Relaxed structures from a DFT study of interstitial O near the interface of SiO2 on the polar faces of 4H-SiC

They can include metastable forms and reference structures, such as a clean host or a free molecule. Learned potentials proposed many of the starting structures, and made any amorphous part.

A periodic cell (C91H8O64Si120, charge -2), relaxed in r2SCAN:
283
Lattice="11.0972 0 0 -0.4268 11.089 0 -0.8096 0.6209 25.9901" pbc="T T T"
C 4.051 4.64 0.499
C 3.162 7.631 0.618
C 7.96 1.049 0.731
C 4.927 1.643 0.651
C 0.964 5.307 0.721
C 6.148 6.867 0.694
C 8.263 9.028 0.691
C 10.854 0.121 0.78
C 1.88 2.387 0.761
C 10.005 3.059 0.785
C 7.026 3.895 0.775
C 9.178 6.074 0.811
C 0.179 8.295 0.801
C 5.301 9.823 0.77
C 2.317 10.567 0.76
Si 3.622 2.904 1.223
Si 2.747 5.86 1.154
Si 7.033 10.323 1.245
Si 6.591 2.178 1.339
Si 5.728 5.135 1.277
Si 7.845 7.33 1.335
Si 4.87 8.091 1.312
Si 1.892 8.824 1.33
Si 1.457 0.664 1.377
Si 0.596 3.584 1.371
Si 8.734 4.322 1.378
Si -0.231 6.592 1.425
Si 9.971 9.504 1.358
Si 4.032 11.049 1.35
Si 9.633 1.372 1.485
C 2.746 5.846 3.122
C 6.592 2.154 3.234
C 3.616 2.901 3.162
C 5.724 5.113 3.189
C 7.871 7.32 3.229
C 4.874 8.076 3.208
C 1.902 8.807 3.228
C 7.031 10.315 3.183
C 4.034 11.038 3.238
C 1.468 0.671 3.263
C 9.598 1.391 3.329
C 0.615 3.611 3.259
C 8.731 4.36 3.259
C -0.224 6.574 3.286
C 9.996 9.521 3.254
Si 5.306 3.389 3.834
Si 2.337 4.128 3.813
Si 7.433 5.597 3.845
Si 4.445 6.344 3.812
Si 1.494 7.074 3.843
Si 6.589 8.574 3.824
Si 6.17 0.43 3.852
Si 3.184 1.18 3.851
Si 0.207 1.897 3.914
Si 8.296 2.634 3.882
Si 10.442 4.846 3.883
Si 9.577 7.806 3.878
Si 3.604 9.309 3.855
Si 0.614 10.027 3.871
Si 8.723 10.752 3.887
C 5.311 3.38 5.741
C 2.341 4.124 5.732
C 7.439 5.594 5.743
C 4.452 6.343 5.724
C 1.492 7.072 5.745
C 6.588 8.565 5.731
C 6.169 0.416 5.751
C 3.183 1.172 5.759
C 0.199 1.896 5.793
C 8.295 2.631 5.768
C 10.441 4.848 5.767
C 9.583 7.806 5.767
C 3.606 9.303 5.756
C 0.62 10.028 5.772
C 8.722 10.754 5.775
Si 1.48 0.667 6.401
Si 9.577 1.394 6.383
Si 6.584 2.136 6.375
Si 3.611 2.892 6.384
Si 0.638 3.627 6.379
Si 8.726 4.36 6.369
Si 5.728 5.11 6.357
Si 2.761 5.843 6.379
Si -0.218 6.577 6.368
Si 7.863 7.326 6.358
Si 4.883 8.066 6.366
Si 1.906 8.797 6.386
Si 10.009 9.53 6.395
Si 7.014 10.276 6.391
Si 4.036 11.025 6.387
C 8.731 4.355 8.248
C 5.726 5.108 8.243
C -0.212 6.579 8.247
C 7.862 7.33 8.236
C 1.479 0.668 8.293
C 9.577 1.389 8.258
C 6.581 2.124 8.26
C 3.613 2.883 8.286
C 0.644 3.625 8.26
C 2.759 5.839 8.28
C 4.886 8.062 8.264
C 1.907 8.795 8.278
C 10.011 9.533 8.282
C 7.014 10.277 8.286
C 4.035 11.019 8.287
Si 6.993 3.855 8.841
Si 9.163 6.111 8.83
Si 7.874 0.915 8.92
Si 4.882 1.649 8.945
Si 1.91 2.398 8.93
Si 10.039 3.103 8.856
Si 4.033 4.605 8.923
Si 1.053 5.343 8.915
Si 6.164 6.828 8.889
Si 3.188 7.563 8.919
Si 0.198 8.298 8.905
Si 8.296 9.043 8.906
Si 5.309 9.782 8.925
Si 2.332 10.52 8.92
Si -0.664 11.264 8.913
C 10.052 3.089 10.717
C 6.987 3.843 10.691
C 9.163 6.113 10.678
C 7.879 0.917 10.83
C 1.908 2.403 10.836
C 4.037 4.602 10.83
C 1.052 5.337 10.824
C 6.167 6.824 10.783
C 3.193 7.562 10.823
C 0.195 8.29 10.794
C 8.296 9.04 10.8
C 5.309 9.78 10.828
C 2.329 10.519 10.807
C -0.667 11.269 10.803
C 4.88 1.646 10.874
Si 8.733 4.348 11.115
Si 1.474 0.668 11.423
Si 5.772 5.086 11.397
Si -0.256 6.555 11.409
Si 7.882 7.292 11.396
Si 1.898 8.794 11.431
Si 10.014 9.537 11.407
Si 9.588 1.419 11.469
Si 6.607 2.158 11.464
Si 3.6 2.893 11.52
Si 0.604 3.615 11.47
Si 2.765 5.838 11.467
Si 4.904 8.054 11.47
Si 7.02 10.275 11.453
Si 4.023 10.994 11.495
C 8.741 4.329 12.838
C 1.479 0.665 13.272
C 5.817 5.07 13.27
C -0.283 6.525 13.306
C 7.902 7.26 13.284
C 1.881 8.79 13.301
C 10.018 9.549 13.27
C 7.02 10.273 13.336
C 9.587 1.441 13.444
C 6.622 2.169 13.39
C 0.565 3.615 13.417
C 2.784 5.852 13.367
C 4.924 8.044 13.398
C 4.022 10.974 13.413
C 3.581 2.908 13.485
Si 7.637 5.429 13.813
Si 8.358 2.869 13.902
Si 10.197 4.783 13.869
Si 4.559 6.291 13.933
Si 1.423 7.068 13.914
Si 9.595 7.807 13.859
Si 0.618 10.037 13.906
Si 6.17 0.422 13.993
Si 3.155 1.128 14.003
Si 0.234 1.858 14.016
Si 5.351 3.404 13.979
Si 6.664 8.517 13.973
Si 3.567 9.206 14.044
Si 8.729 10.762 13.952
Si 2.243 4.191 14.064
C 8.719 4.398 15.166
H 1.26 7.147 15.358
O 9.532 7.927 15.481
O 0.653 10.194 15.543
O 6.063 0.444 15.599
O 2.935 0.983 15.624
O 5.534 3.624 15.599
O 4.813 6.153 15.55
O 6.986 8.543 15.594
O 3.371 8.918 15.644
O 8.73 10.49 15.572
O 0.447 1.647 15.658
O 1.965 4.494 15.665
Si 8.481 8.981 16.164
Si 1.506 0.508 16.296
H 8.696 4.432 16.253
Si 5.193 4.907 16.538
H 10.33 1.912 17.057
Si 2.396 5.143 17.11
O 2.48 6.754 17.071
Si 3.149 8.243 17.134
Si 6.214 0.744 17.185
O 7.432 1.774 17.358
O 3.868 4.543 17.377
O 4.854 1.458 17.729
O 6.27 5.284 17.663
O 8.748 8.909 17.71
O 4.623 8.126 17.766
O 9.996 1.551 17.883
O 6.062 10.384 17.86
O 1.173 11.433 17.878
O 2.218 9.144 18.055
O 1.496 4.616 18.332
Si 8.599 2.087 18.47
O 8.683 3.729 18.579
O 8.921 6.423 18.711
Si 5.608 9.044 18.669
Si 8.439 7.961 19.002
Si 1.434 10.222 19.02
Si 4.523 2.212 19.139
O 6.81 8.06 19.083
O 2.969 2.639 19.275
Si 5.873 5.034 19.267
O 5.458 3.485 19.386
Si 8.679 5.038 19.537
Si 1.852 3.731 19.672
H 4.806 5.93 19.705
O 0.143 9.613 19.664
O 8.17 1.337 19.808
O 4.817 9.532 19.97
O 0.5 3.052 20.193
O 7.191 5.227 20.169
O 2.496 10.661 20.206
O 4.944 1.157 20.265
O 9.149 8.526 20.275
O -1.065 11.521 20.614
O 9.746 4.827 20.718
Si 4.051 10.76 20.68
O 2.404 4.699 20.886
Si 9.946 9.889 20.88
Si 8.89 0.888 21.262
Si -0.565 3.53 21.338
O 8.456 10.376 21.739
O 9.517 2.406 21.801
O 1.011 6.747 21.768
O -0.277 9.155 22.148
O 7.342 1.161 22.222
Si 1.586 5.285 22.172
O 4.562 10.7 22.217
O 0.386 4.225 22.515
Si 0.143 7.746 22.718
Si 5.708 11.594 23.006
O 9.952 6.84 23.208
O 2.506 5.527 23.506
O 5.21 1.532 23.878
O 1.116 7.946 24.045
O 8.814 4.491 24.116
O 4.11 3.71 24.232
O 5.068 5.996 24.314
O 3.921 8.184 24.269
O 6.673 8.242 24.286
O 2.407 10.138 24.349
O 6.194 10.68 24.278
O 2.605 1.618 24.391
O 9.795 2.06 24.368
O 8.761 10.357 24.438
O 0.009 11.26 24.351
Si 9.594 5.906 24.45
Si 3.658 5.186 24.581
Si 4.081 2.205 24.741
Si 2.42 8.572 24.74
Si 5.312 7.524 24.805
Si 7.322 9.684 24.791
Si 1.505 11.336 24.897
Si 9.644 11.642 24.895
Si 8.789 3.139 25.029
O 7.437 2.163 25.332
O -0.098 5.661 25.287
O 8.565 6.79 25.362
H 0.989 3.012 25.655
H 6.246 4.499 25.67
H -0.649 8.867 25.696
H 4.469 10.464 25.665

A periodic cell (C91H8O64Si120, charge -1, net moment 1 μB), relaxed in r2SCAN:
283
Lattice="11.0972 0 0 -0.4268 11.089 0 -0.8096 0.6209 25.9901" pbc="T T T"
C 4.084 4.643 0.482
C 4.954 1.641 0.642
C 3.193 7.633 0.612
C 7.982 1.055 0.731
C 0.997 5.308 0.725
C 6.183 6.874 0.692
C 8.317 9.021 0.736
C 10.876 0.111 0.766
C 1.904 2.39 0.755
C 10.036 3.056 0.777
C 7.053 3.898 0.771
C 9.208 6.068 0.806
C 0.209 8.294 0.801
C 5.325 9.823 0.784
C 2.337 10.574 0.757
Si 3.646 2.907 1.221
Si 2.778 5.863 1.156
Si 6.615 2.183 1.344
Si 5.758 5.139 1.281
Si 4.897 8.093 1.324
Si 1.921 8.827 1.332
Si 7.057 10.327 1.257
Si 1.481 0.669 1.379
Si 0.625 3.586 1.377
Si 8.758 4.321 1.381
Si -0.202 6.591 1.428
Si 7.879 7.32 1.357
Si 10.014 9.502 1.39
Si 4.054 11.05 1.359
Si 9.656 1.37 1.486
C 2.769 5.851 3.114
C 6.61 2.16 3.229
C 3.637 2.908 3.151
C 5.744 5.12 3.183
C 7.892 7.322 3.234
C 4.895 8.079 3.208
C 1.924 8.814 3.223
C 7.052 10.32 3.183
C 4.052 11.045 3.236
C 1.485 0.678 3.257
C 9.618 1.395 3.321
C 0.634 3.617 3.254
C 8.752 4.363 3.254
C -0.205 6.579 3.28
C 10.022 9.528 3.264
Si 5.325 3.396 3.834
Si 2.356 4.134 3.811
Si 4.465 6.349 3.816
Si 1.514 7.08 3.841
Si 6.608 8.579 3.83
Si 6.189 0.436 3.855
Si 3.202 1.188 3.85
Si 0.225 1.903 3.914
Si 8.314 2.64 3.883
Si 10.46 4.852 3.884
Si 7.453 5.599 3.85
Si 9.598 7.811 3.886
Si 3.624 9.315 3.858
Si 0.638 10.035 3.878
Si 8.742 10.758 3.893
C 6.183 0.427 5.747
C 5.325 3.391 5.734
C 2.354 4.133 5.721
C 7.453 5.604 5.739
C 4.467 6.352 5.719
C 1.504 7.082 5.736
C 6.603 8.575 5.728
C 3.197 1.183 5.751
C 0.211 1.906 5.786
C 8.308 2.641 5.762
C 10.452 4.859 5.76
C 9.595 7.816 5.764
C 3.621 9.313 5.751
C 0.634 10.039 5.768
C 8.735 10.765 5.772
Si 1.492 0.679 6.397
Si 9.588 1.405 6.384
Si 6.597 2.147 6.375
Si 3.625 2.903 6.379
Si 0.648 3.639 6.373
Si 8.737 4.37 6.37
Si 5.741 5.12 6.358
Si 2.774 5.852 6.371
Si -0.206 6.588 6.366
Si 7.875 7.337 6.361
Si 4.898 8.077 6.368
Si 1.918 8.808 6.382
Si 10.02 9.541 6.395
Si 7.026 10.287 6.394
Si 4.05 11.036 6.386
C 0.647 3.642 8.246
C 8.735 4.37 8.244
C 5.735 5.124 8.238
C -0.208 6.595 8.237
C 7.869 7.346 8.234
C 1.486 0.683 8.281
C 9.581 1.403 8.252
C 6.589 2.139 8.256
C 3.624 2.899 8.273
C 2.766 5.852 8.262
C 4.896 8.076 8.26
C 1.912 8.81 8.265
C 10.015 9.548 8.275
C 7.021 10.291 8.283
C 4.046 11.033 8.279
Si 10.041 3.119 8.849
Si 6.997 3.869 8.844
Si 9.166 6.127 8.83
Si 7.877 0.928 8.922
Si 4.89 1.664 8.94
Si 1.917 2.419 8.909
Si 4.042 4.624 8.912
Si 1.058 5.363 8.9
Si 6.173 6.842 8.893
Si 3.192 7.576 8.901
Si 0.202 8.315 8.896
Si 8.299 9.059 8.911
Si 5.318 9.797 8.929
Si 2.342 10.536 8.907
Si -0.66 11.279 8.904
C 10.045 3.107 10.706
C 6.982 3.857 10.693
C 9.159 6.133 10.675
C 7.874 0.931 10.829
C 1.911 2.435 10.801
C 4.042 4.629 10.814
C 1.05 5.364 10.8
C 6.172 6.841 10.786
C 3.188 7.578 10.789
C 0.192 8.312 10.78
C 8.293 9.06 10.804
C 5.316 9.796 10.833
C 2.337 10.54 10.787
C -0.668 11.288 10.79
C 4.882 1.664 10.866
Si 8.729 4.368 11.113
Si 1.48 0.701 11.377
Si 0.602 3.646 11.432
Si 5.774 5.108 11.405
Si 2.763 5.862 11.445
Si -0.261 6.579 11.398
Si 7.884 7.315 11.417
Si 1.901 8.811 11.397
Si 10.009 9.556 11.4
Si 9.579 1.431 11.46
Si 6.606 2.171 11.472
Si 3.602 2.923 11.489
Si 4.889 8.063 11.453
Si 7.024 10.292 11.483
Si 4.029 11.011 11.491
C 8.725 4.352 12.835
C 1.484 0.718 13.214
C 5.814 5.093 13.288
C 2.772 5.876 13.345
C -0.297 6.555 13.292
C 7.901 7.29 13.312
C 4.873 8.045 13.346
C 1.88 8.814 13.259
C 10.019 9.57 13.264
C 9.57 1.449 13.427
C 6.614 2.18 13.41
C 3.58 2.949 13.436
C 0.556 3.655 13.357
C 7.027 10.289 13.38
C 4.023 10.996 13.418
Si 10.191 4.811 13.844
Si 7.635 5.462 13.825
Si 0.635 10.082 13.809
Si 3.167 1.182 13.941
Si 0.209 1.913 13.928
Si 8.356 2.888 13.896
Si 4.543 6.309 13.94
Si 1.411 7.096 13.877
Si 9.585 7.84 13.884
Si 6.172 0.426 14.034
Si 5.341 3.423 13.974
Si 2.228 4.216 14.014
Si 6.601 8.519 14.015
Si 3.557 9.217 14.023
Si 8.742 10.755 13.996
C 8.729 4.415 15.159
H 1.254 7.189 15.32
O 0.735 10.313 15.427
O 9.644 7.942 15.512
O 2.95 1.143 15.577
O 0.409 1.775 15.564
O 5.468 3.597 15.612
O 1.939 4.509 15.623
O 4.724 6.109 15.574
O 6.517 8.45 15.583
O 3.308 8.934 15.631
O 8.879 10.489 15.626
O 6.04 0.457 15.656
Si 1.485 0.681 16.112
H 8.726 4.449 16.246
Si 9.314 9.181 16.511
Si 5.116 4.867 16.558
Si 2.331 5.164 17.061
O 2.372 6.775 17.07
Si 3.042 8.261 17.098
Si 6.139 0.699 17.245
O 3.781 4.55 17.414
O 7.392 1.714 17.451
O -0.504 9.363 17.468
O 8.197 8.773 17.572
O 1.424 0.448 17.7
O 4.797 1.407 17.832
O 6.174 5.106 17.758
O 4.471 8.13 17.819
O 2.053 9.177 18.01
O 5.921 10.399 18.041
O 9.897 1.441 18.091
O 1.401 4.645 18.281
Si 0.701 10.028 18.27
H -0.379 1.789 18.451
Si 8.51 2.146 18.52
O 8.703 3.766 18.599
O 8.692 6.497 18.831
Si 5.375 9.06 18.779
Si 8.145 8.024 18.981
Si 4.343 2.058 19.245
O 2.813 2.588 19.195
Si 5.735 4.849 19.344
O 6.581 8.152 19.391
O 5.301 3.31 19.583
Si 1.806 3.764 19.591
Si 8.554 5.068 19.572
H 4.707 5.789 19.779
O 0.218 10.166 19.805
O 8.011 1.555 19.954
O 4.402 9.482 19.982
O 0.416 3.116 20.123
O 9.062 8.752 20.094
O 7.08 5.046 20.235
O 4.461 0.974 20.417
O 9.689 4.95 20.72
O 2.408 4.685 20.814
Si -1.003 9.768 20.798
Si 3.936 10.572 21.069
Si -0.543 3.713 21.301
O 9.255 11.057 21.319
Si 8.703 1.254 21.377
O 1.088 6.761 21.74
O 2.498 10.232 21.683
O 9.595 2.538 21.78
Si 1.684 5.306 22.134
O -0.356 9.021 22.076
O 5.088 10.535 22.22
O 7.524 1.131 22.476
O 0.435 4.295 22.471
Si 0.206 7.685 22.737
O 10.009 6.794 23.202
Si 5.806 11.57 23.199
O 2.593 5.52 23.462
O 5.161 1.492 23.818
O 1.155 7.99 24.026
O 8.869 4.465 24.095
O 4.184 3.71 24.22
O 9.785 2.022 24.339
O 5.126 6.011 24.302
O 3.958 8.187 24.256
O 6.689 8.303 24.275
O 0.036 11.234 24.33
O 2.604 1.645 24.388
O 2.479 10.167 24.394
O 8.782 10.334 24.353
Si 9.623 5.886 24.466
O 6.282 10.77 24.509
Si 3.724 5.188 24.58
Si 4.084 2.215 24.748
Si 2.469 8.594 24.747
Si 5.347 7.538 24.811
Si 7.384 9.671 24.888
Si 1.53 11.348 24.901
Si 9.672 11.615 24.893
Si 8.818 3.128 25.04
O 7.437 2.189 25.322
O -0.062 5.679 25.284
O 8.567 6.77 25.343
H 1.009 3.018 25.651
H 6.274 4.502 25.667
H -0.627 8.875 25.696
H 4.471 10.457 25.684

A periodic cell (C91H8O64Si120), relaxed in HSE06:
283
Lattice="11.0972 0 0 -0.4268 11.089 0 -0.8096 0.6209 25.9901" pbc="T T T"
C 4.033 4.633 0.532
C 3.145 7.634 0.648
C 7.922 1.055 0.74
C 4.863 1.65 0.726
C 0.949 5.302 0.739
C 6.126 6.867 0.728
C 8.236 9.035 0.714
C 10.813 0.117 0.785
C 1.848 2.39 0.802
C 9.981 3.053 0.797
C 6.999 3.892 0.797
C 9.163 6.068 0.806
C 0.154 8.292 0.822
C 5.27 9.828 0.81
C 2.275 10.56 0.796
Si 2.728 5.859 1.188
Si 3.578 2.914 1.295
Si 5.71 5.133 1.317
Si 7.002 10.332 1.286
Si 1.42 0.667 1.408
Si 6.557 2.18 1.371
Si 0.57 3.585 1.407
Si 8.709 4.321 1.397
Si -0.251 6.585 1.447
Si 7.83 7.323 1.357
Si 4.85 8.093 1.355
Si 1.864 8.819 1.368
Si 9.949 9.501 1.389
Si 3.99 11.043 1.4
Si 9.596 1.37 1.508
C 2.732 5.847 3.138
C 3.591 2.908 3.201
C 5.707 5.113 3.212
C 7.859 7.32 3.239
C 4.858 8.075 3.234
C 7.013 10.317 3.202
C 1.443 0.671 3.282
C 9.578 1.392 3.342
C 6.57 2.154 3.253
C 0.593 3.614 3.281
C 8.714 4.36 3.269
C -0.24 6.573 3.299
C 1.884 8.806 3.251
C 9.978 9.523 3.269
C 4.008 11.036 3.269
Si 2.315 4.134 3.841
Si 4.429 6.344 3.836
Si 6.575 8.574 3.841
Si 6.15 0.43 3.873
Si 3.16 1.181 3.877
Si 0.187 1.899 3.933
Si 8.277 2.636 3.897
Si 5.289 3.391 3.86
Si 10.423 4.848 3.901
Si 7.42 5.597 3.861
Si 1.478 7.073 3.861
Si 9.564 7.806 3.894
Si 3.586 9.306 3.882
Si 0.597 10.027 3.892
Si 8.706 10.753 3.906
C 2.33 4.129 5.745
C 7.432 5.597 5.75
C 4.443 6.344 5.735
C 6.581 8.566 5.738
C 6.159 0.418 5.761
C 3.172 1.174 5.772
C 0.189 1.899 5.803
C 8.286 2.634 5.775
C 5.302 3.382 5.754
C 10.431 4.852 5.776
C 1.483 7.074 5.753
C 9.575 7.808 5.773
C 3.597 9.304 5.77
C 0.611 10.03 5.782
C 8.714 10.756 5.783
Si 1.47 0.67 6.408
Si 9.568 1.397 6.388
Si 6.577 2.138 6.381
Si 3.602 2.895 6.392
Si 0.629 3.631 6.385
Si 8.718 4.363 6.375
Si 5.721 5.112 6.363
Si 2.753 5.846 6.388
Si -0.225 6.58 6.372
Si 7.857 7.329 6.362
Si 4.877 8.067 6.373
Si 1.898 8.798 6.393
Si 10.001 9.532 6.401
Si 7.007 10.278 6.397
Si 4.028 11.027 6.395
C 8.731 4.359 8.25
C 5.726 5.113 8.242
C -0.211 6.583 8.245
C 7.863 7.334 8.234
C 1.478 0.672 8.293
C 9.576 1.392 8.257
C 6.581 2.127 8.259
C 3.613 2.888 8.286
C 0.644 3.63 8.259
C 2.759 5.843 8.28
C 4.888 8.065 8.264
C 1.907 8.798 8.279
C 10.011 9.536 8.281
C 7.015 10.281 8.284
C 4.035 11.023 8.286
Si 10.042 3.106 8.846
Si 6.993 3.858 8.832
Si 9.165 6.117 8.821
Si 7.876 0.919 8.913
Si 4.884 1.654 8.937
Si 1.911 2.403 8.923
Si 4.035 4.61 8.915
Si 1.054 5.348 8.909
Si 6.168 6.832 8.883
Si 3.191 7.567 8.912
Si 0.199 8.302 8.898
Si 8.298 9.047 8.9
Si 5.311 9.785 8.916
Si 2.334 10.524 8.911
Si -0.664 11.267 8.906
C 10.064 3.092 10.703
C 6.995 3.846 10.679
C 9.174 6.121 10.667
C 7.889 0.922 10.818
C 1.918 2.411 10.824
C 4.048 4.609 10.818
C 1.063 5.344 10.815
C 6.18 6.828 10.773
C 3.205 7.567 10.812
C 0.203 8.295 10.784
C 8.306 9.044 10.79
C 5.321 9.784 10.815
C 2.34 10.524 10.795
C -0.659 11.274 10.793
C 4.891 1.652 10.859
Si 8.744 4.354 11.083
Si 1.485 0.674 11.396
Si 9.598 1.425 11.446
Si 6.618 2.163 11.442
Si 0.615 3.623 11.449
Si 5.784 5.091 11.377
Si 2.777 5.844 11.447
Si -0.246 6.562 11.392
Si 7.895 7.298 11.38
Si 4.918 8.057 11.445
Si 1.909 8.798 11.405
Si 10.024 9.541 11.387
Si 7.032 10.279 11.43
Si 3.613 2.901 11.493
Si 4.037 11 11.466
C 8.759 4.337 12.805
C 1.499 0.673 13.248
C 5.839 5.077 13.251
C -0.265 6.531 13.292
C 7.921 7.266 13.273
C 1.901 8.794 13.274
C 10.035 9.555 13.254
C 7.041 10.278 13.315
C 9.603 1.452 13.418
C 6.642 2.174 13.37
C 0.584 3.627 13.397
C 2.806 5.859 13.351
C 4.949 8.048 13.372
C 4.046 10.981 13.383
C 3.602 2.918 13.453
Si 10.212 4.792 13.834
Si 7.658 5.434 13.778
Si 9.614 7.812 13.84
Si 3.185 1.141 13.947
Si 8.376 2.88 13.863
Si 5.372 3.411 13.944
Si 4.582 6.296 13.903
Si 1.443 7.072 13.886
Si 6.686 8.525 13.944
Si 0.64 10.041 13.864
Si 8.75 10.773 13.917
Si 6.195 0.427 13.956
Si 0.25 1.871 13.966
Si 2.269 4.194 14.029
Si 3.593 9.213 13.982
C 8.739 4.407 15.12
H 1.284 7.152 15.334
O 4.844 6.158 15.53
O 9.555 7.944 15.47
O 0.694 10.202 15.507
O 8.756 10.514 15.547
O 6.106 0.433 15.574
O 2.983 1.008 15.577
O 0.473 1.657 15.619
O 5.556 3.624 15.571
O 2.025 4.48 15.646
O 7.011 8.565 15.574
O 3.419 8.923 15.589
Si 8.504 9.006 16.115
Si 1.554 0.53 16.193
H 8.722 4.454 16.204
Si 5.237 4.909 16.498
H 10.489 1.862 16.928
O 2.534 6.753 17.04
Si 3.219 8.222 17.038
Si 6.277 0.759 17.133
Si 2.461 5.142 17.066
O 7.504 1.797 17.29
O 3.931 4.56 17.377
O 6.318 5.265 17.637
O 4.945 1.474 17.724
O 4.674 8.158 17.717
O 8.755 8.966 17.685
O 10.114 1.668 17.797
O 1.225 11.466 17.793
O 6.121 10.43 17.881
O 2.286 9.134 17.967
Si 8.705 2.225 18.281
O 1.575 4.638 18.317
O 8.77 3.844 18.446
Si 5.62 9.081 18.632
O 8.994 6.528 18.717
Si 1.558 10.256 18.843
Si 8.416 8.024 18.947
Si 4.604 2.21 19.128
O 6.813 8.101 19.093
O 3.05 2.629 19.239
Si 5.93 5.019 19.233
O 5.55 3.464 19.412
Si 8.746 5.106 19.46
O 0.207 9.663 19.464
Si 1.967 3.746 19.623
O 8.389 1.501 19.69
H 4.872 5.91 19.701
O 4.818 9.538 19.944
O 0.605 3.054 20.145
O 7.272 5.233 20.111
O 2.479 10.669 20.121
O 4.959 1.13 20.263
O 9.056 8.653 20.278
O 9.843 4.877 20.616
Si 4.021 10.745 20.635
Si -0.815 9.603 20.7
O 2.524 4.672 20.863
O 9.777 11.09 21.026
Si 9.072 1.13 21.086
Si -0.42 3.647 21.255
O 9.69 2.476 21.712
O 1.126 6.698 21.757
O -0.148 8.976 22.026
O 7.517 11.498 22.043
Si 1.737 5.254 22.161
O 4.369 10.618 22.211
O 6.882 1.328 22.362
O 0.492 4.238 22.464
Si 0.248 7.61 22.761
O 10.018 6.775 23.215
Si 5.362 11.468 23.168
O 2.575 5.496 23.516
O 4.94 1.354 24.066
O 8.837 4.462 24.121
O 1.169 7.921 24.056
O 9.716 2.018 24.337
O 4.125 3.677 24.278
O 3.933 8.214 24.302
O 6.673 8.209 24.323
O 6.115 10.584 24.258
O 5.065 5.992 24.351
O 2.359 10.157 24.379
O 8.678 10.355 24.379
O -0.06 11.192 24.368
O 2.432 1.671 24.474
Si 9.605 5.873 24.488
Si 3.683 5.161 24.645
Si 2.437 8.594 24.794
Si 7.282 9.655 24.844
Si 3.907 2.223 24.874
Si 5.299 7.514 24.855
Si 9.582 11.618 24.913
Si 1.426 11.329 24.95
Si 8.762 3.119 25.059
O -0.092 5.659 25.317
O 7.399 2.152 25.353
O 8.572 6.766 25.368
H 0.968 3.024 25.699
H 6.22 4.495 25.694
H -0.668 8.87 25.718
H 4.422 10.468 25.71
